ωB97M-V/SMD//B3LYP-D4 gives the intermediate in the aqueous cleavage of the Si-H bond of Si(OSiH3)2(SiH3)-H (a cluster model of silicon's native oxide) by water (3 further explicit waters, in pure water, associative path; at this point: adduct) a Si–H(leaving group) Wiberg bond index of 0.81, a net atomic charge of the silicon centre from intrinsic atomic orbitals of 1.23 e and an IAO charge q(H) of the leaving atom of -0.23 e.
ωB97M-V/SMD//B3LYP-D4 gives the second transition state in the aqueous cleavage of the Si-H bond of Si(SiH3)(NH2)(OH)-H (a cluster model of silicon with nitrogen) by HF (3 further explicit waters, etchant at 1 mol/L, associative path; at this point: Si-H breaks and 3 H transfers) a Si–H(leaving group) Wiberg bond index of 0.42, a net atomic charge of the silicon centre from intrinsic atomic orbitals of 1.42 e and an IAO charge q(H) of the leaving atom of -0.29 e.
ωB97M-V/SMD//B3LYP-D4 gives the second transition state in the aqueous cleavage of the Si-H bond of Si(SiH3)F2-H (a cluster model of silicon) by OH⁻ (3 further explicit waters, etchant at 1 mol/L, associative path; at this point: Si-H breaks and 3 H transfers) a Si–H(leaving group) Wiberg bond index of 0.19, a net atomic charge of the silicon centre from intrinsic atomic orbitals of 1.55 e and an IAO charge q(H) of the leaving atom of -0.30 e.
ωB97M-V/SMD//B3LYP-D4 gives the first transition state in the aqueous cleavage of the Si-H bond of Si(AsH2)(SiH3)(OH)-H (a cluster model of silicon with arsenic) by F⁻ (3 further explicit waters, etchant at 1 mol/L, associative path; at this point: Si-F forms) a Si–H(leaving group) Wiberg bond index of 0.87, a net atomic charge of the silicon centre from intrinsic atomic orbitals of 0.90 e, an IAO charge q(H) of the leaving atom of -0.19 e and a Si-F Wiberg bond order (forming bond) of 0.18.
ωB97M-V/SMD//B3LYP-D4 gives the first transition state in the aqueous cleavage of the Si-H bond of SiH2(SiH3)-H (a cluster model of silicon) by F⁻ (3 further explicit waters, etchant at 1 mol/L, associative path; at this point: Si-F forms) a Si–H(leaving group) Wiberg bond index of 0.94, a net atomic charge of the silicon centre from intrinsic atomic orbitals of 0.48 e, an IAO charge q(H) of the leaving atom of -0.16 e and a Si-F Wiberg bond order (forming bond) of 0.18.
ωB97M-V/SMD//B3LYP-D4 gives the first transition state in the aqueous cleavage of the Si-H bond of Si(OSiH3)3-H (a cluster model of silicon's native oxide) by water (helped by H3PO4) (3 further explicit waters, etchant at 1 mol/L, associative path; at this point: Si-O forms) a Si–H(leaving group) Wiberg bond index of 0.85, a net atomic charge of the silicon centre from intrinsic atomic orbitals of 1.62 e, an IAO charge q(H) of the leaving atom of -0.19 e and a Si-O Wiberg bond order (forming bond) of 0.24.
ωB97M-V/SMD//B3LYP-D4 predicts that the second transition state in the aqueous cleavage of the Si-H bond of Si(OH)3-H by OH⁻ (3 further explicit waters, etchant at 1 mol/L, associative path; at this point: Si-H breaks) has a Si–H(leaving group) Wiberg bond index of 0.25, a net atomic charge of the silicon centre from intrinsic atomic orbitals of 1.82 e and an IAO charge q(H) of the leaving atom of -0.53 e.
ωB97M-V/SMD//B3LYP-D4 gives the second transition state in the aqueous cleavage of the Si-H bond of Si(NH2)3-H (a cluster model of hydrogen-rich nitride or polysilazane) by OH⁻ (3 further explicit waters, etchant at 1 mol/L, associative path; at this point: Si-H breaks) a Si–H(leaving group) Wiberg bond index of 0.23, a net atomic charge of the silicon centre from intrinsic atomic orbitals of 1.69 e and an IAO charge q(H) of the leaving atom of -0.57 e.
ωB97M-V/SMD//B3LYP-D4 predicts that the second transition state in the aqueous cleavage of the Si-H bond of Si(GeH3)2(SiH3)-H (a cluster model of SiGe) by water (3 further explicit waters, in pure water, associative path; at this point: Si-H breaks and 2 H transfers) has a Si–H(leaving group) Wiberg bond index of 0.41, a net atomic charge of the silicon centre from intrinsic atomic orbitals of 0.56 e and an IAO charge q(H) of the leaving atom of -0.30 e.
ωB97M-V/SMD//B3LYP-D4 gives the second transition state in the aqueous cleavage of the Si-H bond of Si(SiH3)2(OH)-H (a cluster model of silicon) by HF (3 further explicit waters, etchant at 1 mol/L, associative path; at this point: Si-H breaks and H transfer) a Si–H(leaving group) Wiberg bond index of 0.35, a net atomic charge of the silicon centre from intrinsic atomic orbitals of 1.00 e and an IAO charge q(H) of the leaving atom of -0.30 e.
ωB97M-V/SMD//B3LYP-D4 predicts that the intermediate in the aqueous cleavage of the Si-H bond of Si(OH)2F-H by HF2⁻ (3 further explicit waters, etchant at 1 mol/L, associative path; at this point: adduct) has a Si–H(leaving group) Wiberg bond index of 0.82, a net atomic charge of the silicon centre from intrinsic atomic orbitals of 1.72 e and an IAO charge q(H) of the leaving atom of -0.26 e.
ωB97M-V/SMD//B3LYP-D4 gives the first transition state in the aqueous cleavage of the Si-H bond of SiH(SiH3)2-H (a cluster model of silicon) by F⁻ (4 further explicit waters, etchant at 1 mol/L, associative path; at this point: Si-F forms) a Si–H(leaving group) Wiberg bond index of 0.96, a net atomic charge of the silicon centre from intrinsic atomic orbitals of 0.26 e, an IAO charge q(H) of the leaving atom of -0.12 e and a Si-F Wiberg bond order (forming bond) of 0.07.
ωB97M-V/SMD//B3LYP-D4 gives the intermediate in the aqueous cleavage of the Si-H bond of Si(OSiH3)2(SiH3)-H (a cluster model of silicon's native oxide) by OH⁻ (3 further explicit waters, etchant at 1 mol/L, associative path; at this point: adduct) a Si–H(leaving group) Wiberg bond index of 0.82, a net atomic charge of the silicon centre from intrinsic atomic orbitals of 1.22 e and an IAO charge q(H) of the leaving atom of -0.23 e.
ωB97M-V/SMD//B3LYP-D4 predicts that the second transition state in the aqueous cleavage of the Si-H bond of Si(OSiH3)(SiH3)2-H (a cluster model of silicon's native oxide) by F⁻ (3 further explicit waters, etchant at 1 mol/L, associative path; at this point: Si-H breaks and H transfer) has a Si–H(leaving group) Wiberg bond index of 0.13, a net atomic charge of the silicon centre from intrinsic atomic orbitals of 1.07 e and an IAO charge q(H) of the leaving atom of -0.26 e.
ωB97M-V/SMD//B3LYP-D4 predicts that the first transition state in the aqueous oxidation of the Si-H bond of Si(OSiH3)3-H (a cluster model of silicon's native oxide) by H2O2 with F⁻ (3 further explicit waters, etchant at 1 mol/L, its parts already together, multistep oxidation; at this point: Si-O forms and H transfer) has a Si–H(leaving group) Wiberg bond index of 0.82, a net atomic charge of the silicon centre from intrinsic atomic orbitals of 1.62 e, an IAO charge q(H) of the leaving atom of -0.21 e and a Si-O Wiberg bond order (forming bond) of 0.34.
ωB97M-V/SMD//B3LYP-D4 predicts that the first transition state in the aqueous cleavage of the Si-H bond of Si(GeH3)(SiH3)2-H (a cluster model of SiGe) by OH⁻ (3 further explicit waters, etchant at 1 mol/L, associative path; at this point: Si-O forms) has a Si–H(leaving group) Wiberg bond index of 0.94, a net atomic charge of the silicon centre from intrinsic atomic orbitals of 0.19 e, an IAO charge q(H) of the leaving atom of -0.11 e and a Si-O Wiberg bond order (forming bond) of 0.14.